{"formula": "trigonal ScBN₂", "sg": "#156", "xc": "DFT-PBE", "remark": "doubtful", "lowest zone-centre optic mode frequency (negative when imaginary) [cm⁻¹]": 31.32}
{"formula": "trigonal ScInAl₂N₄", "sg": "#156", "case": "-1% (10-10) biaxial strain", "xc": "DFT-PBEsol", "lowest zone-centre optic mode frequency (negative when imaginary) [cm⁻¹]": 73.38, "one-third of the trace of the high-frequency dielectric tensor": 5.939, "zero-frequency electronic refractive index (directional average)": 2.437}
{"formula": "monoclinic NaBiO₂", "sg": "#15", "xc": "AM05", "lowest zone-centre optic mode frequency (negative when imaginary) [cm⁻¹]": 81.83}
{"formula": "Al2LuScO6", "sg": "P-6m2", "xc": "DFT-PBEsol", "lowest zone-centre optic mode frequency (negative when imaginary) [cm⁻¹]": -221.8, "one-third of the trace of the high-frequency dielectric tensor": 4.255, "zero-frequency electronic refractive index (directional average)": 2.063, "linear birefringence (e-ray index minus o-ray index)": -0.060}
{"formula": "rhombohedral LaSc₂LuO₆", "sg": "#146", "case": "same cell size and shape as LaSc₂BiO₆", "xc": "MACE-MPA-0+D3(BJ) (machine-learned potential)", "lowest zone-centre optic mode frequency (negative when imaginary) [cm⁻¹]": 99.42}
{"formula": "hexagonal TiSiC₂", "sg": "#186", "case": "+3% (0001) biaxial strain", "xc": "DFT-PBE", "lowest zone-centre optic mode frequency (negative when imaginary) [cm⁻¹]": 101.7}
{"formula": "CdSc2SnO6", "sg": "P-6m2", "xc": "MACE-MPA-0 (machine-learned potential)", "lowest zone-centre optic mode frequency (negative when imaginary) [cm⁻¹]": -214.9}
{"formula": "MnFe", "sg": "P4/mmm", "case": "+2.4% uniaxial strain along [001]", "xc": "DFT-PBEsol", "remark": "doubtful", "lowest zone-centre optic mode frequency (negative when imaginary) [cm⁻¹]": 157.9}